Computed values

| Crystal | Space group | Theory | Effective mass of electrons [m_e] |
|---|---|---|---|
| monoclinic Li2GeSO2 | Cc, No. 9 | r2SCAN | 0.43 |
| orthorhombic Mg2TiGeN4 | Pmn21, No. 31 | revTPSS | 1.24 |